{"formula": "monoclinic In2AlGa3N6", "sg": "#8", "xc": "PET-OMAD-S (machine-learned potential)", "longitudinal wave velocity of the polycrystalline aggregate [km/s]": 6.655, "isotropic aggregate VS [km/s]": 3.630, "Debye temperature (elastic) [K]": 519.5}
{"formula": "cubic AuAgIn", "sg": "#216", "xc": "PET-OMat-S (machine-learned potential)", "longitudinal wave velocity of the polycrystalline aggregate [km/s]": 2.495, "isotropic aggregate VS [km/s]": 0.242, "Debye temperature (elastic) [K]": 28.98}
{"formula": "monoclinic Si6C3Sn2Ge", "sg": "#8", "xc": "MACE-MPA-0 (machine-learned potential)", "longitudinal wave velocity of the polycrystalline aggregate [km/s]": 5.825, "isotropic aggregate VS [km/s]": 2.977, "Debye temperature (elastic) [K]": 383.9}
{"formula": "monoclinic Al5PSb2As2", "sg": "#8", "xc": "PET-OMat-S (machine-learned potential)", "longitudinal wave velocity of the polycrystalline aggregate [km/s]": 5.452, "isotropic aggregate VS [km/s]": 3.124, "Debye temperature (elastic) [K]": 351.4}
{"formula": "tetragonal In4AsP2Sb", "sg": "#111", "xc": "DFT-LDA", "longitudinal wave velocity of the polycrystalline aggregate [km/s]": 4.240, "isotropic aggregate VS [km/s]": 2.261, "Debye temperature (elastic) [K]": 248.6}
{"formula": "orthorhombic Ga2AlAs3", "sg": "#36", "xc": "DFT (PBEsol)", "longitudinal wave velocity of the polycrystalline aggregate [km/s]": 5.143, "isotropic aggregate VS [km/s]": 2.911, "Debye temperature (elastic) [K]": 338.9}
{"formula": "In4Sb3P", "sg": "P-43m", "xc": "PET-OMAD-S (machine-learned potential)", "longitudinal wave velocity of the polycrystalline aggregate [km/s]": 3.640, "isotropic aggregate VS [km/s]": 1.884, "Debye temperature (elastic) [K]": 197.6}
{"formula": "orthorhombic InGa3AlAs5", "sg": "#44", "xc": "DFT (PBEsol)", "longitudinal wave velocity of the polycrystalline aggregate [km/s]": 4.812, "isotropic aggregate VS [km/s]": 2.736, "Debye temperature (elastic) [K]": 314.8}
{"formula": "cubic AlAs", "xc": "DFT (PBE)", "longitudinal wave velocity of the polycrystalline aggregate [km/s]": 5.812, "isotropic aggregate VS [km/s]": 3.370, "Debye temperature (elastic) [K]": 388.1, "experimental value": "longitudinal speed of sound = 5.7 km/s (approximate, derived from GaAs/AlAs superlattice line frequencies with elastic model, along growth axis, Raman folded acoustic phonons), Debye temperature = 417 K (sphalerite)"}
{"formula": "orthorhombic SnCSi22", "sg": "#38", "xc": "PET-MAD-S 1.6 (machine-learned potential)", "longitudinal wave velocity of the polycrystalline aggregate [km/s]": 7.926, "isotropic aggregate VS [km/s]": 4.675, "Debye temperature (elastic) [K]": 571.9}
{"formula": "cubic ordered Zn0.75Cd0.25O", "sg": "#215", "xc": "r2SCAN meta-GGA", "longitudinal wave velocity of the polycrystalline aggregate [km/s]": 5.454, "isotropic aggregate VS [km/s]": 2.284, "Debye temperature (elastic) [K]": 328.8}
{"formula": "Mg8SiGe3", "sg": "Pm-3m", "xc": "r2SCAN meta-GGA", "longitudinal wave velocity of the polycrystalline aggregate [km/s]": 6.588, "isotropic aggregate VS [km/s]": 4.184, "Debye temperature (elastic) [K]": 493.5}
{"formula": "Zn4TeSeS2", "sg": "P-42m", "xc": "DFT (PBEsol)", "longitudinal wave velocity of the polycrystalline aggregate [km/s]": 4.578, "isotropic aggregate VS [km/s]": 2.412, "Debye temperature (elastic) [K]": 286.3}
{"formula": "cubic ordered AlAs0.25P0.75", "sg": "#215", "xc": "PET-MAD-S 1.6 (machine-learned potential)", "longitudinal wave velocity of the polycrystalline aggregate [km/s]": 7.086, "isotropic aggregate VS [km/s]": 4.076, "Debye temperature (elastic) [K]": 487.8}
{"formula": "Si-I", "xc": "r2SCAN meta-GGA", "longitudinal wave velocity of the polycrystalline aggregate [km/s]": 9.054, "isotropic aggregate VS [km/s]": 5.471, "Debye temperature (elastic) [K]": 662.0, "experimental value": "longitudinal speed of sound = 8433 m/s (diamond structure), transverse speed of sound = 5.32 km/s (298 K, quasi-isotropic), Debye temperature = 645 K (single crystal, 280 K)"}
{"formula": "monoclinic SiC3O8", "sg": "#5", "xc": "DFT (PBEsol)", "longitudinal wave velocity of the polycrystalline aggregate [km/s]": 8.256, "isotropic aggregate VS [km/s]": 5.422, "Debye temperature (elastic) [K]": 861.8}